formula	system	theory	remark	trap energy ET − Ev in Si₀.₇₅Ge₀.₂₅ band-edge reference, vertical transition -1 → -2 [eV]	structural relaxation energy after vertical charging, q = -1 to q = -2 [eV]	trap energy ET − Ev in Si₀.₇₅Ge₀.₂₅ band-edge reference, vertical transition -2 → -1 [eV]	structural relaxation energy after vertical charging, q = -2 to q = -1 [eV]	ΔQ (-1/-2) [amu^½ Å]
Au on Si's site near the interface of pseudomorphic Si0.75Ge0.25 on Si(001)	2.1 Å from the interface 1 plane, in Si₀.₇₅Ge₀.₂₅, coordinated to 4 Si	HSE06	one site in one model; one charge is only metastable	1.04	0.10	0.83	0.11	1.6